Calculated properties

Calculations on Hf₂Ni₂Sn (P4₂/mnm, No. 136) with r2SCAN yield an unscreened Drude plasma energy of 2.41 eV, a smallest principal value of unscreened ħω_p of 2.18 eV, a lowest plasmon excitation energy of 16.73 eV, an absorptance averaged over the solar spectrum in the opaque limit of 43 %, a visible light transmittance of a 10 nm film of 19 % and a hyperbolic spectral bandwidth Δ(ħω) of 0.00 eV.
With r2SCAN, we obtain for BaNi₅InP₂ (P4/mmm, No. 123) an unscreened Drude plasma energy of 4.17 eV, a smallest principal value of unscreened ħω_p of 2.53 eV, a lowest plasmon excitation energy of 13.19 eV, a plasmonic quality factor −ε1/ε2 at 633 nm of 0.24, an absorptance averaged over the solar spectrum in the opaque limit of 44 % and a visible light transmittance of a 10 nm film of 37 %.
Calculations on Mg₂Pt₂ZnSi (Ibam, No. 72) with r2SCAN yield an unscreened Drude plasma energy of 4.99 eV, a smallest principal value of unscreened ħω_p of 4.02 eV, a lowest plasmon excitation energy of 3.25 eV, an above-plasmon transparency window width of 0.00 eV, a plasmonic quality factor −ε1/ε2 at 633 nm of 0.57 and an absorptance averaged over the solar spectrum in the opaque limit of 31 %.
Calculations on MgTaNi2 (P4/mmm) with r2SCAN yield an unscreened Drude plasma energy of 5.44 eV, a smallest principal value of unscreened ħω_p of 4.55 eV, a lowest plasmon excitation energy of 13.71 eV, a plasmonic quality factor −ε1/ε2 at 633 nm of 0.42, an absorptance averaged over the solar spectrum in the opaque limit of 38 % and a visible light transmittance of a 10 nm film of 33 %.
With r2SCAN+rVV10, we obtain for Nb₂PdTe₆ (C2/m, No. 12) an unscreened Drude plasma energy of 1.94 eV, a smallest principal value of unscreened ħω_p of 0.70 eV, a lowest plasmon excitation energy of 17.89 eV, an absorptance averaged over the solar spectrum in the opaque limit of 56 %, a visible light transmittance of a 10 nm film of 31 % and a hyperbolic spectral bandwidth Δ(ħω) of 0.05 eV.
Calculations on SrMo6Se8 (R-3) with r2SCAN yield an unscreened Drude plasma energy of 1.03 eV, a smallest principal value of unscreened ħω_p of 0.98 eV, a lowest plasmon excitation energy of 19.28 eV, an absorptance averaged over the solar spectrum in the opaque limit of 64 %, a visible light transmittance of a 10 nm film of 37 % and a hyperbolic spectral bandwidth Δ(ħω) of 0.00 eV.
With r2SCAN, we obtain for UIrB₃ (P6₃/mmc, No. 194) an unscreened Drude plasma energy of 3.08 eV, a smallest principal value of unscreened ħω_p of 2.90 eV, a lowest plasmon excitation energy of 19.43 eV, an absorptance averaged over the solar spectrum in the opaque limit of 49 %, a visible light transmittance of a 10 nm film of 20 % and a hyperbolic spectral bandwidth Δ(ħω) of 0.00 eV.
With r2SCAN, we obtain for AgPtO₃ (Fd3̄m, No. 227) an unscreened Drude plasma energy of 1.54 eV, a lowest plasmon excitation energy of 6.20 eV, an absorptance averaged over the solar spectrum in the opaque limit of 72 %, a visible light transmittance of a 10 nm film of 80 % and a mean ε2 over 800–2500 nm (interband only, no Drude term) of 6.7.
Calculations on YMg₂GaGe₂ (Pmc2₁, No. 26) with r2SCAN yield an unscreened Drude plasma energy of 3.53 eV, a smallest principal value of unscreened ħω_p of 3.02 eV, a lowest plasmon excitation energy of 14.56 eV, an absorptance averaged over the solar spectrum in the opaque limit of 40 %, a visible light transmittance of a 10 nm film of 18 % and a hyperbolic spectral bandwidth Δ(ħω) of 0.00 eV.
With r2SCAN, we obtain for CaYAu4Zn2 (P4/mmm) an unscreened Drude plasma energy of 6.38 eV, a smallest principal value of unscreened ħω_p of 6.32 eV, a lowest plasmon excitation energy of 11.91 eV, a plasmonic quality factor −ε1/ε2 at 633 nm of 2.4, an absorptance averaged over the solar spectrum in the opaque limit of 20 % and a visible light transmittance of a 10 nm film of 43 %.
With r2SCAN, we obtain for Co₂SiP (P2₁/c, No. 14) an unscreened Drude plasma energy of 2.73 eV, a smallest principal value of unscreened ħω_p of 2.05 eV, a lowest plasmon excitation energy of 22.01 eV, an absorptance averaged over the solar spectrum in the opaque limit of 52 %, a visible light transmittance of a 10 nm film of 23 % and a hyperbolic spectral bandwidth Δ(ħω) of 0.00 eV.
With r2SCAN, we obtain for Mg₅Rh₆Ga (Immm, No. 71) an unscreened Drude plasma energy of 6.02 eV, a smallest principal value of unscreened ħω_p of 5.86 eV, a lowest plasmon excitation energy of 15.78 eV, a plasmonic quality factor −ε1/ε2 at 633 nm of 0.34, an absorptance averaged over the solar spectrum in the opaque limit of 34 % and a visible light transmittance of a 10 nm film of 35 %.
Calculations on RbNa₆Hg₄ (P6̄m2, No. 187) with r2SCAN yield an unscreened Drude plasma energy of 2.41 eV, a smallest principal value of unscreened ħω_p of 2.13 eV, a lowest plasmon excitation energy of 3.61 eV, an above-plasmon transparency window width of 0.23 eV, a plasmonic quality factor −ε1/ε2 at 633 nm of 1.7 and an absorptance averaged over the solar spectrum in the opaque limit of 27 %.
With r2SCAN, we obtain for CaRh₂PdC (P4/mmm, No. 123) an unscreened Drude plasma energy of 3.35 eV, a smallest principal value of unscreened ħω_p of 3.04 eV, a lowest plasmon excitation energy of 11.53 eV, a plasmonic quality factor −ε1/ε2 at 633 nm of 0.07, an absorptance averaged over the solar spectrum in the opaque limit of 46 % and a visible light transmittance of a 10 nm film of 25 %.
With r2SCAN, we obtain for Rh3Ir2Cu (P4/mmm) an unscreened Drude plasma energy of 7.01 eV, a smallest principal value of unscreened ħω_p of 6.26 eV, a plasmonic quality factor −ε1/ε2 at 633 nm of 0.84, an absorptance averaged over the solar spectrum in the opaque limit of 20 %, a visible light transmittance of a 10 nm film of 11 % and a hyperbolic spectral bandwidth Δ(ħω) of 0.00 eV.
Calculations on CaRh₄Ga₆ (P6̄m2, No. 187) with r2SCAN yield an unscreened Drude plasma energy of 4.14 eV, a smallest principal value of unscreened ħω_p of 2.99 eV, a lowest plasmon excitation energy of 14.85 eV, a plasmonic quality factor −ε1/ε2 at 633 nm of 0.34, an absorptance averaged over the solar spectrum in the opaque limit of 33 % and a visible light transmittance of a 10 nm film of 24 %.